compound  space group  case  method  computed band gap [eV]
ordered Sr2Li2As0.5P0.5Bi  No. 187  -  M05-2X  3.76
NbMo2S3Se3  No. 156  -0.5% axial strain in the [1-100] direction  LDA  0.00
K3AsP2  No. 15  +1.6% axial strain in the [100] direction  DD-r2SCANH  1.56
K2NbCl2Br4  C2/m  at 1.5 GPa  LDA  0.00
BaSiO3  R-3m  -0.75% biaxial strain in the (0001) plane  HSE03  5.33
La2PtCuAl4  No. 38  -  HSE06  0.00
RhIn3  No. 136  under 2 GPa  PBEsol  0.00
β-zinc tetraborate  -  -  HSE06  7.60
C13H9NSe  No. 19  -  HISS  3.48
ScGeBiTe4  -  ultrathin sheet  GW (G0W0 from PBEsol)  1.41
Ga5Al2As4P3  No. 160  -  HSE06  1.98
CaPdSe2O6  C2/c  -  HSE06  3.26
In3GaAl2PN5  Cm  -  HSE06  0.00
Lu2CCl2  R-3m  +2% uniaxial strain along [1-100]  TASK  1.67
ordered Cd0.6Hg0.4S0.6Te0.4  No. 119  -  vdW-DF3-opt1  0.00
C3H20Cl2N2O5Pt  No. 2  under 0.5 GPa  GW (G0W0 from r2SCAN)  4.73